First-principles data

Task: estimate the ωB97M-V//ωB97X-D3(BJ) result for the gas-phase dissociation Ni(OAc)2⁺ → Ni(OAc) + OAc⁺ (rearranged) (remark: not checked against measurements).
Answer: dissociation energy D_0 2.76 eV

Q: What does HSE06 on r²SCAN geometries give for a Zn atom (bonded to 5 O; to 4 O without the defect; 3.83 Å from the defect) at interstitial H (charge +1; as a hydroxyl; nearest metals Zn at 2.4 Å, Zn at 2.4 Å, In at 2.6 Å, Zn at 2.7 Å and In at 2.9 Å) in amorphous InGaZnO4 (cooled at 3 K/ps) (remark: such values missed their lab check; a learned potential made the glass)?
A: The ⁶⁷Zn C_Q is -23.3 MHz.

Task: estimate the rev-vdW-DF2 result for substitutional O at a site 2.1 Å below the Ru(0001) surface (O relaxes off the site).
Answer: height of the oxygen atom over the uppermost atoms of the pristine surface -3.04 Å, off-site relaxation distance of oxygen 0.98 Å, nearest-neighbor O–Ru distance 1.98 Å, atoms-in-molecules (AIM) charge of oxygen -0.82 e and maximum relaxation distance of any host atom 0.08 Å

Q: What does r²SCAN+rVV10 give for SiMe3Cl adsorbed on β-Si3N4(0001) with 6.0 NH2 and 6.0 NH per nm² (coverage 0.67 per nm², intact)?
A: The shortest adsorbate-surface Cl(ads)···H(surf) contact (non-bonded) is 2.66 Å and the maximum adsorption-induced Si–Cl bond length change is 0.020 Å.

Q: What does transition-state theory with Eckart tunneling on PBE0-D3(BJ)//ωB97X-D3(BJ) give for the gas-phase oxygen atom transfer (OAT) reaction of MoOCl$_3$ with CO forming MoCl$_3$ and CO$_2$ (remark: the same calculation in ωB97M-V missed its lab check on rates; needs a change of spin, so may be far slower)?
A: The base-10 logarithm of the bimolecular rate constant (cm³ molecule⁻¹ s⁻¹) on the doublet potential energy surface at 100 °C in the high-pressure limit is -29.7, the base-10 logarithm of the bimolecular rate constant (cm³ molecule⁻¹ s⁻¹) on the doublet potential energy surface at 200 °C in the high-pressure limit is -26.5, the base-10 logarithm of the bimolecular rate constant (cm³ molecule⁻¹ s⁻¹) on the doublet potential energy surface at 300 °C in the high-pressure limit is -24.3 and the base-10 logarithm of the bimolecular rate constant (cm³ molecule⁻¹ s⁻¹) on the doublet potential energy surface at 400 °C in the high-pressure limit is -22.8.

Q: What does transition-state theory on optB88-vdW//r²SCAN+rVV10 give for the reaction Ru(tmm)(CO)3 → Ru(tmm)(CO)2* + CO* (Ru(tmm)(CO)3 = tricarbonyl(trimethylenemethane)ruthenium) at a full inhibitor layer of thiophene (bound by thiophene → C4H3S* + ½ H2; 3.9 per nm²) on clean TiN(100) surface (1.78 nm² cell, gas at 10 Pa) (remark: not checked against measurements; from a constrained structure, not a true saddle; its electronic state is in doubt; the top may be a constrained point on the way into the layer; with estimated vibrations)?
A: The log10(k/s⁻¹) from the adsorbed state at 250 °C is -4.7.

Task: estimate the BEEF-vdW on rev-vdW-DF2 geometries result for an ordered monolayer of the alkyne C20H38 (R-C≡CH → RCC* + ½ H2, R = octadecyl) on bare W(110) (remark: this kind of calculation missed its lab check).
Answer: surface density that minimises the energy per adsorbed molecule (3.54, 4.04 and 4.72 compared) 3.54 molecules/nm²

Q: What does HSE06 give for a Si vacancy near the SiO$_2$/Si$_{0.75}$Ge$_{0.25}$(001) interface (Si$_{0.75}$Ge$_{0.25}$ strained to Si) (0.6 Å into the Si0.75Ge0.25 from interface 2, at a site bonded to 2 O + 2 Si) (remark: one site in one model; this method missed its lab check)?
A: The A$_{iso}$(29Si) of the atom with the highest spin population, q = +1 is -215.8 MHz.

Q: What does transition-state theory on PBEsol give for a single Zn adatom on bare α-quartz SiO2(0001), closed by siloxane bridges (remark: the same calculation in r2SCAN+rVV10 missed its lab check on barriers; the prefactor is assumed, and may be tenfold off; only a scale, as the barrier is under 3 kT)?
A: The single-path hopping rate in the most favourable direction at 25 °C is 5.5e+12 s⁻¹, the single-path hopping rate in the most favourable direction at 100 °C is 7.1e+12 s⁻¹, the single-path hopping rate in the most favourable direction at 250 °C is 1e+13 s⁻¹ and the single-path hopping rate in the most favourable direction at 400 °C is 1.3e+13 s⁻¹.

Task: estimate the r²SCAN result for Ge on Zr's site next to interstitial O in monoclinic ZrO2 (P21/c) (in its lowest form at each charge) (remark: not checked against measurements).
Answer: ΔV$_{rel}$ (q = -2, E$_F$ = E$_V$) 1.5 Å³, relaxation volume at charge -2, Fermi level at the bottom of the conduction band 1.3 Å³, ∂E^f/∂ε$_{biax}$, (001) plane, tensile ε > 0, q = -2, E$_F$ = VBM 134 meV/% and formation energy change per unit tensile strain under [100] uniaxial stress, q = -2, E$_F$ at the valence band maximum 20 meV/%

Q: What does r²SCAN+rVV10 give for the reaction Si2H6(g) → Si2H5* + H* (dissociative adsorption) at the two atoms of one dimer (bare Ge and bare Ge) on clean, fully strained Ge$_{0.875}$Sn$_{0.125}$(001)-2×1, lattice-matched in plane to Ge (strain −1.9%) (2.56 nm² cell) (remark: this method missed its lab check on barriers; one random arrangement of the alloy)?
A: The barrier height referenced to the adsorbed state is 0.48 eV, the saddle-point energy relative to the separated reactants is -0.05 eV, the barrier for the reverse reaction is 1.69 eV and the overall energy barrier (largest rise from any state to a later one) is 0.48 eV.

Q: What does r²SCAN+rVV10 give for the reaction [C2H4S]H* + RuO4 → [C2H4S]ORuO2(OH)* at a full inhibitor layer of ethanethiol (bound by EtSH → C2H5S* + ½ H2; 6.1 per nm²) on bare Cu(111) slab (1.48 nm² cell) (remark: not checked against measurements; the adsorbed precursor is ionized, so this holds only at about one per cell)?
A: The surface reaction barrier starting from the adsorbed state is 1.08 eV.